Computed values

Task: estimate the SevenNet-0 (machine-learned potential) result for O4 Pt1 Ru1 [#65] ((001) in-plane biaxial strain of -2.4%).
Answer: volume 10.8 Å³ per atom

Q: What does rVV10 give for TiSnSe4 [C2/m] (+1.2% biaxial strain in the (100) plane)?
A: The volume is 25.2 Å³ per atom.

Task: estimate the TM result for Al1 Sr1 [#221].
Answer: volume 29.4 Å³ per atom

Q: What does DFT-r2SCAN give for Ge1 Hf1 [#62]?
A: The volume is 18.2 Å³ per atom.

Q: What does DFT-r2SCAN give for Au1 Ir1 Mn1 Pt1 [#47] (remark: not the ground state)?
A: The volume is 15.2 Å³ per atom.

Q: What does PET-OMat-S (machine-learned potential) give for Cd1 Hg1 S1 Se3 Zn2 [#8] ((001) in-plane biaxial strain of +1.5%)?
A: The volume is 26.2 Å³ per atom.

Task: estimate the r2SCAN+SOC result for Ag1 Au1 Hf1 Zr1 [#99].
Answer: volume 19.5 Å³ per atom

Q: What does rMS-RPBEl give for Co1 Pd1 Sc2 [#123]?
A: The volume is 17.0 Å³ per atom.